First-principles data

Q: What does r²SCAN+SOC give for BaIrRhP2 (barium iridium rhodium phosphide) (space group #119)?
A: The DOS near EF (about ±0.4 eV) is 0.524 states/eV per atom.